Calculated properties

Sr₃LaPd₈ in R3m / r²SCAN / worst-axis ρ_0λ 20.0 ×10⁻¹⁶ Ω m²
KLiBaBr₄ in P2₁/m / HSE / computed bandgap 5.33 eV